β-B2O3 (Cmc21) / DFT-r2SCAN / magnetization M 0.00 Bohr magnetons per atom
SrAlSiN3 (P21) / DFT-r2SCAN / magnetization M 0.00 Bohr magnetons per atom
HfCu₃ (Pm-3m) / DFT-r2SCAN / magnetization M 0.00 Bohr magnetons per atom
Lu₈Y₇BiO₂₄ (P-3m1) / r2SCAN0 / magnetization M 0.00 Bohr magnetons per atom
Zr₂PI₂ (P-3m1) / r2SCAN+D4 / magnetization M 0.00 Bohr magnetons per atom
hexagonal FeInO₃ / HSEsol / magnetization M 0.00 Bohr magnetons per atom
Sc15In32SbO72 (P3) / DFT-r2SCAN / magnetization M 0.00 Bohr magnetons per atom
VCuAl₂ (P4/mmm) / DFT-r2SCAN (remark: the magnetic order is undecided) / magnetization M 0.00 Bohr magnetons per atom